Computed values

PET-MAD-S 1.6 (machine-learned potential) gives substitutional Sn on the Ga site (Sn_Ga) in GaAlBi2 in P-4m2, #115 (1 in 8) an energy of substitution of 0.29 eV.